DFT results

With WC, we obtain for ScAl2GaO6 in R3 (remark: doubtful: it includes the strain energy of another functional's geometry) an energy of mixing from Al3GaO6 and Sc3GaO6 in the R3 structure of 30.30 meV/atom.